HSE gives Hg3Cd2O4 [C2/m] a calculated energy gap of 1.8 eV.
r2SCAN, from the Fermi surface gives LaTiO3 [R-3c] a mean free-carrier plasma frequency ωpl of 1.65 eV.
r2SCAN+U predicts that BaNi2F6 [P-31m] has an atomic volume of 15 Å3/atom.
r2SCAN+U gives Cr3WO8 [P2] an energy of the lowest non-ferromagnetic order relative to the ferromagnetic state of 6 meV per magnetic atom.